Ni3AgSb2Bi (Cm, No. 8) (+1.5% strain applied along the [001] axis) was studied in MS0, where its calculated band gap equals 0.00 eV.